Simulation summary

Within scalar-relativistic CCSD(T), an isolated pair of neutral S and Pd atoms (lowest electronic state found, relative to the separate atoms) (remark: not checked against measurements) is found to have an interaction energy (0.25 Å apart) of 7921.2 eV, an interaction energy (0.3 Å apart) of 5255.5 eV, an interaction energy (0.35 Å apart) of 3653.5 eV, an interaction energy (0.4 Å apart) of 2552.2 eV, an interaction energy (0.45 Å apart) of 1825.4 eV and an interaction energy (0.5 Å apart) of 1341.3 eV.
Tetrakis(dimethylamido)hafnium adsorbed on a full inhibitor layer of (dimethylamino)trimethylsilane (bound by SiMe3(NMe2) + H* → SiC3H9* + C2H7N; 2.7 per nm²), less one molecule per cell, on a-MoO3 with 4.1 OH/nm² (Mo native oxide model) (surface cell area 1.46 nm²) was studied in optB88-vdW//r²SCAN+rVV10 (remark: not checked against measurements; its electronic state is in doubt; one patch of a glass that a learned potential made), where its molecular adsorption energy (negative if bound) equals -1.72 eV.